Q: What does GGA-PBEsol give for OsCrNb4B4 (P4/m)?
A: The E_f is -0.68 eV/atom.

Task: estimate the r2SCAN-L result for PbTi2N (R-3m).
Answer: theoretical VBM–CBM gap 0.00 eV

Q: What does r²SCAN give for rock-salt InAs (Fm-3m) (at 1 GPa)?
A: The average DOS within approximately ±0.2 eV of the Fermi level is 0.534 states/eV per atom and the Fermi-surface average of vF is 8.041 10⁵ m/s.

Q: What does r²SCAN give for PbS2 (P63mc) (in the SnS2 lattice)?
A: The theoretical lowest direct bandgap is 0.560 eV.